crystal  system  theory  remark  transition level below conduction band (-1/-2) [eV]  transition level above valence band (0/-2) [eV]  transition level above valence band (-1/-2) [eV]
interstitial O in amorphous Ga-Zn oxide (Ga:Zn = 5:1)  at a site where it rests at charge 0 as a peroxide ion, with O bonded to Ga at 1.90 Å, Ga at 2.23 Å, Zn at 2.36 Å, and O bonded to Ga at 1.96 Å, Ga at 2.08 Å  HSE06 (relaxed in HSE06)  a learned potential made the glass; not checked against measurements, and a related check on crystals missed; one site in one model; a lower form exists  2.19  1.83  1.47